DFT results

SevenNet-0 (machine-learned potential) predicts that the (100) surface of TaIr intermetallic (Pmma) (6.9 Å slab) has a surface energy γ of 1.76 J m-2.